Computed values

[PBEsol] iridium platinum phosphide Ir3PtP2 [I4_1md]: rigidity modulus = 99 GPa, elastic modulus = 268 GPa
[r2SCAN] thallium rhodium oxide TlRh2O4 [Pmmn]: rigidity modulus = 28 GPa, elastic modulus = 77 GPa
[r²SCAN+rVV10] Cs2RbCuWSeS4 [P2_1/m]: rigidity modulus = 6 GPa, elastic modulus = 16 GPa
[r2SCAN] LaSi [Cmcm]: rigidity modulus = 45 GPa, elastic modulus = 112 GPa
[r²SCAN+rVV10] ordered SnSe0.5S0.5 [Pmc2_1]: rigidity modulus = 21 GPa, elastic modulus = 51 GPa
[r²SCAN+rVV10] intermetallic Ca2LaCu4 [R-3m]: rigidity modulus = 11 GPa, elastic modulus = 31 GPa
[r2SCAN] CuAl3 [Pmm2], no spin: rigidity modulus = 15.2 GPa, elastic modulus = 43.4 GPa
[r²SCAN+U] copper vanadium tungsten oxide CuVWO6 [R3]: rigidity modulus = 25 GPa, elastic modulus = 69 GPa
[r2SCAN] intermetallic Sc2MnCo3 [R-3m]: rigidity modulus = 35 GPa, elastic modulus = 97 GPa
[r2SCAN] Ti2AuN MAX phase: rigidity modulus = 86 GPa, elastic modulus = 224 GPa
[r²SCAN+rVV10] barium aluminum telluride BaAl2Te4 [P2/m]: rigidity modulus = 16 GPa, elastic modulus = 40 GPa
[r²SCAN+rVV10] calcium iridium boride CaIr2B2 [Fddd]: rigidity modulus = 65 GPa, elastic modulus = 175 GPa
[r2SCAN] LuB2C2 [P4/mbm]: rigidity modulus = 129 GPa, elastic modulus = 316 GPa
[r²SCAN+rVV10] α-VO(SO4) [P4/n]: rigidity modulus = 56 GPa, elastic modulus = 133 GPa
[r²SCAN+rVV10] cadmium gallium selenide CdGa2Se4 [R3]: rigidity modulus = 18 GPa, elastic modulus = 46 GPa
[r2SCAN] ordered Sr2Zr0.5Ti0.5GeO6 [P3_221]: rigidity modulus = 119 GPa, elastic modulus = 295 GPa
[r2SCAN] sodium zirconium selenide NaZr3Se6 [P-31m]: rigidity modulus = 18 GPa, elastic modulus = 44 GPa
[r2SCAN] Ta4SiC3 [P63/mmc]: rigidity modulus = 139 GPa, elastic modulus = 359 GPa
[r²SCAN+rVV10] MoTe7S4O27F [P1]: rigidity modulus = 21 GPa, elastic modulus = 52 GPa
[r2SCAN] intermetallic W2Co [P4_2/mnm]: rigidity modulus = 129 GPa, elastic modulus = 336 GPa
[r²SCAN+rVV10] ordered Ga0.25Al0.75Te [P3m1]: rigidity modulus = 16 GPa, elastic modulus = 40 GPa
[r2SCAN] MgWSiN4 [R3]: rigidity modulus = 56 GPa, elastic modulus = 149 GPa
[r2SCAN] BaIrGa4 [Pmma]: rigidity modulus = 33 GPa, elastic modulus = 83 GPa
[r2SCAN] InSi2N3 [Cmc2_1]: rigidity modulus = 114 GPa, elastic modulus = 287 GPa
[r2SCAN] CHA-type SiO2: rigidity modulus = 16 GPa, elastic modulus = 45 GPa; vs lab value: SiO2 (amorphous, fused quartz): Young's modulus 70 GPa; SiO2 (amorphous, fused silica): shear modulus 32 GPa
[r2SCAN] vanadium oxide V5O9 [P-1]: rigidity modulus = 68 GPa, elastic modulus = 173 GPa
[r2SCAN] hafnium molybdenum silicide Hf3Mo2Si3 [P6_3/mcm]: rigidity modulus = 96 GPa, elastic modulus = 246 GPa
[r2SCAN] barium yttrium fluoride Ba7YF17 [F-43m]: rigidity modulus = 26 GPa, elastic modulus = 70 GPa
[r2SCAN] In2SiO5 [P-1]: rigidity modulus = 66 GPa, elastic modulus = 170 GPa
[r2SCAN] ruthenium thallium phosphide Ru2TlP2 [I4/mmm]: rigidity modulus = 23 GPa, elastic modulus = 61 GPa
[r2SCAN] Na2Si6O13 [Aea2]: rigidity modulus = 29 GPa, elastic modulus = 73 GPa
[r2SCAN] Ca4IrIn [F-43m]: rigidity modulus = 15 GPa, elastic modulus = 41 GPa